DFT results

compound, symmetry, system, functional, remark, formation energy E_f [eV]
Ag₅La₄Ca, "P4/mmm, tetragonal", "neutral calcium-on-lanthanum antisite (site 1 of 2), relative to the pure elements, supercell of 40 atoms", r2SCAN+SOC, doubtful: it includes the strain energy of another functional's geometry, -0.03
AlCu₃, "P6₃/mmc, hexagonal", "neutral aluminum-on-copper antisite, in the aluminum-rich limit, using a cell of 24 atoms", PBEsol, -, -0.34
HfAsO4F, C2/m, "neutral As interstitial, 28-atom cell, from the pure elements", r2SCAN+D3(BJ), doubtful: it includes the strain energy of another functional's geometry, 2.36
Cu₅AuPt₂, "I4/mmm, tetragonal", "neutral platinum vacancy defect, relative to the pure elements, supercell of 32 atoms", PET-OMat-S (machine-learned potential), -, 1.50
Nb₅HfC₄, "P1̄, triclinic", "neutral carbon vacancy defect (next to 1 Hf and 5 Nb), relative to the pure elements, supercell of 30 atoms", r2SCAN+SOC, doubtful: it includes the strain energy of another functional's geometry, 2.84
Zn2STe, R3m, "neutral Te vacancy (site 2 of 2), 32-atom cell, from the pure elements", r2SCAN+SOC, doubtful: it includes the strain energy of another functional's geometry, 2.98
AuMg₂, "Pnma, orthorhombic", "neutral magnesium vacancy defect (site 1 of 2), in the magnesium-rich limit, using a cell of 24 atoms", r2SCAN, -, 1.18
Nb2WTiC4, R3m, "neutral C vacancy (next to 6 Nb), 32-atom cell, from the pure elements", MACE-MPA-0 (machine-learned potential), -, 0.05
Sc4SbS2, P21/m, "neutral Sc vacancy (4-fold site), 28-atom cell, from the pure elements", HSE06, doubtful: it includes the strain energy of another functional's geometry, 1.42
RuScSr₂O₆, "C2/m, monoclinic", "neutral oxygen vacancy defect (5-fold site), relative to the pure elements, supercell of 30 atoms", HSE06, not the ground state; doubtful: it includes the strain energy of another functional's geometry, 3.71
Sn₂La₆Te₃S, "P1̄, triclinic", "neutral tin-on-tellurium antisite (site 1 of 2), relative to the pure elements, supercell of 36 atoms", r2SCAN, -, 1.95
Nb₄AsP₃, "Pc, monoclinic", "neutral phosphorus vacancy defect (site 2 of 3), relative to the pure elements, supercell of 32 atoms", PBEsol, -, 4.66
CuPd₃O₆, "Cmmm, orthorhombic", "neutral palladium vacancy defect (4-fold site), relative to the pure elements, supercell of 30 atoms", r2SCAN, -, 3.97
Cu₄AgCa₂As₃, "P4̄m2, tetragonal", "neutral copper-on-arsenic antisite (4-fold site), relative to the pure elements, supercell of 30 atoms", r2SCAN+D4, -, 1.45
Al₄Cu₃PdLa₂, "P4̄m2, tetragonal", "neutral lanthanum-on-palladium antisite, relative to the pure elements, supercell of 40 atoms", PBEsol, -, 2.58
Rb4IrO4, I4/m, "neutral O interstitial, 36-atom cell, from the pure elements", r2SCAN+rVV10, not the ground state; doubtful: it includes the strain energy of another functional's geometry, -0.77
Bi₂OS₂, "Cmc2₁, orthorhombic", "neutral bismuth vacancy defect (4-fold site), relative to the pure elements, supercell of 30 atoms", r2SCAN, -, 3.65
GaRuMnTa, "F4̄3m, cubic", "neutral manganese-on-ruthenium antisite, relative to the pure elements, supercell of 32 atoms", MACE-MPA-0 (machine-learned potential), -, 0.85
Co₂Np, "Fd3̄m, cubic", "neutral cobalt vacancy defect, in the neptunium-rich limit, using a cell of 24 atoms", BEEF-vdW, doubtful: it includes the strain energy of another functional's geometry, -0.14
AgPt₂Se₄, "P2/m, monoclinic", "neutral platinum vacancy defect (site 2 of 3), relative to the pure elements, supercell of 28 atoms", r2SCAN, -, 2.22
AuCuSn2, P-3m1, "neutral Au vacancy (next to 2 Au and 6 Sn), 36-atom cell, from the pure elements", HSE06, doubtful: it includes the strain energy of another functional's geometry, 0.48
Sn2SiGeO8, C2, "neutral O vacancy (site 3 of 4), 24-atom cell, from the pure elements", PBEsol, -, 3.40
USiS, P4/nmm, "neutral H interstitial, 24-atom cell, from the pure elements", r2SCAN, doubtful: it includes the strain energy of another functional's geometry, -0.03
SnGe₂Te₃, "P3m1, trigonal", "neutral oxygen interstitial, relative to the pure elements, supercell of 24 atoms", PBEsol, doubtful: it includes the strain energy of another functional's geometry, -0.69
Ba3Ru2NiO9, P-3m1, "neutral Ba vacancy (site 2 of 2), 30-atom cell, from the pure elements", r2SCAN-L, not the ground state; doubtful: it includes the strain energy of another functional's geometry, 7.87
AlSCl, "P2₁/m, monoclinic", "neutral chlorine vacancy defect, relative to the pure elements, supercell of 48 atoms", PET-OMat-S+D3(BJ) (machine-learned potential), -, 3.80
AlGaFe₂, "Fm3̄m, cubic", "neutral aluminum-on-gallium antisite, relative to the pure elements, supercell of 32 atoms", r2SCAN, doubtful, -0.80
SnSi₃, "P3m1, trigonal", "neutral tin vacancy defect (site 1 of 3), in the silicon-rich limit, using a cell of 36 atoms", HSE06, doubtful: it includes the strain energy of another functional's geometry, 3.62
HfSn3S7Se, Cm, "neutral Sn vacancy (next to 4 S and 2 Se), 24-atom cell, from the pure elements", HSE06+D3(BJ), doubtful: it includes the strain energy of another functional's geometry, 3.93
LiBa4Ta3O12, Im-3m, "neutral H interstitial, 40-atom cell, from the pure elements", PBEsol, -, 0.91
CuAu₆Pd, "P4/mmm, tetragonal", "neutral gold vacancy defect (next to 8 Au and 4 Cu), relative to the pure elements, supercell of 32 atoms", HSE06, doubtful: it includes the strain energy of another functional's geometry, 0.66
MgPd14In, P4/mmm, "neutral B interstitial, 32-atom cell, from the pure elements", PBEsol, -, -0.59